Calculations on SiGeBi6O14 (C2) with SevenNet-l3i5 (machine-learned potential) (remark: doubtful: the cell and its end members may not have kept one structure) yield a formation energy referenced to the C2221 phases of GeBi3O7 and SiBi3O7 of -1.534 meV per atom.